Simulation summary

monoclinic InAsS₃ (C2/m)
functional: r2SCAN+D4
theoretical smallest direct gap: 1.572 eV

orthorhombic Sc₂Ga₃AlN₆ (Cmmm)
functional: PET-OMAD-S (machine-learned potential)
volume: 10.0 Å³ per atom

trigonal TiNb₂Al₉ (P-3m1)
functional: DFT-PBEsol
longitudinal speed of sound in a polycrystal: 7.210 km/s
transverse speed of sound in a polycrystal: 4.130 km/s
elastic Debye temperature: 547.5 K

tetragonal YScAuAg (P4mm)
functional: DFT-PBEsol
elastic constant C13: 76.35 GPa
elastic constant C33: 136.0 GPa
elastic constant C44: 39.70 GPa
Drude plasma energy (mean over directions): 4.460 eV
Drude plasma energy (in the basal plane): 4.907 eV
Drude plasma energy (along c): 3.393 eV

orthorhombic Cd₃HgS₃Te (Pmm2)
functional: DFT-PBEsol
shear modulus (Hill average): 15.14 GPa
Young's modulus (Hill average): 41.62 GPa
Poisson's ratio (Hill average): 0.374
longitudinal speed of sound in a polycrystal: 3.585 km/s
transverse speed of sound in a polycrystal: 1.607 km/s
elastic Debye temperature: 180.0 K

CoNiSi2 (Pmc21)
functional: PBEsol+DMFT
largest lasting moment of a d shell in the paramagnet: 0.099 μB
largest instantaneous moment of a d shell: 1.317 μB
mass enhancement of the quasiparticles: 1.214

Ti6AgAl (P-6m2)
functional: DFT-PBEsol
lowest optical phonon at the zone centre (negative if imaginary): 103.0 cm⁻¹

monoclinic Mg₄Se₃Te (Cm), -1% uniaxial strain along [010]
functional: DFT-r2SCAN
energy relative to the unstrained cell: 0.404 meV/atom
uniaxial stress, positive in tension: -0.464 GPa

hexagonal MgCuAl (P-62m)
functional: DFT-HSE06
density of states within about 0.2 eV of the Fermi level: 0.290 states/eV per atom
shear modulus (Hill average): 30.84 GPa
Young's modulus (Hill average): 81.34 GPa
elastic constant C11: 115.5 GPa
elastic constant C12: 68.33 GPa
elastic constant C13: 44.51 GPa

Ta2Ge3 (I4/mmm)
functional: DFT (LDA)
energy of formation: -0.15 eV per atom

NbWRu6Si4 (I4/mmm)
functional: DFT-PBEsol
energy of formation: -0.55 eV per atom

Sc2B3N5 (Imm2)
functional: TPSSh
theoretical smallest direct gap: 0.252 eV

tetragonal Hg₂GeTe₄ (I-4), +1.12% shear strain between [001] and [100]
functional: DFT-HSE06
remark: without LO-TO splitting
top optical phonon: 238 cm⁻¹

rhombohedral Zr₃SnSe₈ (R-3m)
functional: rev-vdW-DF2
remark: doubtful: it includes the strain energy of another functional's geometry
energy of mixing from SnSe2 and ZrSe2 in the R-3m structure: 40.95 meV/atom

monoclinic Li₃Ga₃SSe₅ (Cm)
functional: r2SCAN+D3(BJ)
energy of formation: -0.78 eV per atom

trigonal Mg₃Mn₃Se₄Te₂ (P3m1), +3% biaxial strain in the (0001) plane
functional: DFT (LDA)
remark: not the ground state
largest spin moment on one atom: 4.839 μB